crystal; case; functional; remark; result
amorphous Al₂O₃ surface at a coverage of 7.2 OH per nm²; "surface O atom (bonded to H and Al, and to Ta of the adsorbate; 0.6 Å below the adsorbate-free surface's top heavy atom) beside reacted Ta(NMe2)5 (turned into C10H31N5Ta (with H from the slab, on O)), coverage 0.45 per nm²"; PBEsol ΔSCF on r2SCAN+rVV10 geometries; "its lab check passed, but had no case like this; one small patch, and a learned potential made the glass; the surface is metastable, as it has a lower form; other products may be lower"; "core-level O 1s binding energy (from the vacuum level of the adsorbate-free surface, calibrated to one measured line) 536.77 eV; core-level O 1s binding-energy shift (relative to the substrate's own line) 0.73 eV"
α-cristobalite SiO2(101) with 4.9 single silanols per nm²; "surface O atom (bonded to Si, and to Hf of the adsorbate; 0.3 Å below the adsorbate-free surface's top heavy atom) beside the adsorbed product of the step Hf-O-H* + SiH3(NiPr2) → Hf-O-SiH3* + HNiPr2 (earlier: HfCl4 binds at O-H and loses Cl as HCl, then H2O replaces the grafted group's Cl with OH, releasing HCl (three times)), coverage 0.61 per nm²"; PBEsol ΔSCF on r2SCAN+rVV10 geometries; "its lab check passed, but had no case like this; the product may have lower forms"; "core-level O 1s binding energy (from the vacuum level of the adsorbate-free surface, calibrated to one measured line) 537.20 eV; core-level O 1s binding-energy shift (relative to the substrate's own line) -0.74 eV"
chlorinated monoclinic HfO2(-111), with 2.3 terminal Cl and 6.9 bridging Cl per nm²; "surface O atom (bonded to 3 Hf; 2.8 Å below the surface's top heavy atom; one of 9 alike)"; r2SCAN ΔSCF on r2SCAN+rVV10 geometries; its lab check passed, but had no case like this; "core-level O 1s binding energy (from the vacuum level, calibrated to one measured line) 536.71 eV; core-level O 1s binding-energy shift (relative to the substrate's own line) -0.34 eV; initial-state part of the O 1s shift (relative to the substrate's own line) -0.33 eV; final-state (screening) part of the O 1s shift (relative to the substrate's own line) -0.01 eV"
hydroxylated monoclinic ZrO2(-111), with 4.5 bridging OH per nm²; "surface O atom (bonded to H and Zr, and to Si of the adsorbate; 0.5 Å above the adsorbate-free surface's top heavy atom) beside reacted SiH2Cl2 (split into SiH2 (on O) and 2 × Cl (on Zr)), coverage 0.75 per nm²"; PBEsol ΔSCF on r2SCAN+rVV10 geometries; "its lab check passed, but had no case like this; other products may be lower"; "core-level O 1s binding energy (from the vacuum level of the adsorbate-free surface, calibrated to one measured line) 537.54 eV; core-level O 1s binding-energy shift (relative to the substrate's own line) 2.71 eV"